DFT results

* SrSb2S4 (space group R-3m): r2SCAN+rVV10 static dielectric constant 79.2